Q: What does hybrid DFT (HSE06) give for a Be-on-Sn substitution in Ti2Sn in P6_3/mmc (site fraction 1/12) (remark: doubtful)?
A: The substitutional energy is 1.17 eV.